DFT results

We ran optB88-vdW//rev-vdW-DF2 on the reaction Mo(CH2CHCHCH2)3(g) + 3/2 (CH3)2NNH2(g) → Mo(s) + 3/2 CH3NCH2(g) + 21/4 C2H4(g) + 3/2 HCN(g) (remark: this method missed its lab check, putting depositions too far uphill) and found that its ZPE-uncorrected reaction energy (electronic energies only) is 2.53 eV, its Gibbs reaction energy at 200 °C, all gases at 1 bar each is -2.76 eV, its Gibbs reaction energy at 300 °C, all gases at 1 bar each is -3.76 eV and its Gibbs reaction energy at 400 °C, all gases at 1 bar each is -4.74 eV. When the reaction RuOF4(g) + 1/3 Al(CH3)3(g) → Ru(s) + 1/3 AlF3(g) + CF2O(g) + H2(g) + HF(g) is calculated with optB88-vdW//rev-vdW-DF2 (remark: this method missed its lab check, putting depositions too far uphill), the ZPE-uncorrected reaction energy (electronic energies only) is -3.65 eV, the Gibbs reaction energy at 200 °C, all gases at 1 bar each is -4.95 eV, the Gibbs reaction energy at 300 °C, all gases at 1 bar each is -5.18 eV and the Gibbs reaction energy at 400 °C, all gases at 1 bar each is -5.41 eV.